Within r2SCAN-D4/SMD//B3LYP-D4, Si–O bond cleavage in Si(OSiH3)(OH)2-OSiH3 (a cluster model of SiO2) by F⁻ in aqueous solution (4 further explicit waters, etchant at 1 mol/L, associative path) (remark: this method missed its lab check) is found to have a G_rel of the reactant complex (RC) at 25 °C, with the infinitely separated reactants set to zero of 1.5 kJ mol⁻¹, a Gibbs energy of activation Δ‡G for TS1 measured from the isolated reactants (formation of the Si-F bond, 25 °C) of 32.2 kJ mol⁻¹, a G_rel of the intermediate (adduct, 25 °C, separated reactants as reference) of 18.0 kJ mol⁻¹, a ΔG_TS2 relative to the free reactants (Si-O breaking, T = 25 °C) of 50.0 kJ mol⁻¹ and a Gibbs energy ΔG of the post-reactive complex relative to the reactants at infinite separation (25 °C) of 15.3 kJ mol⁻¹.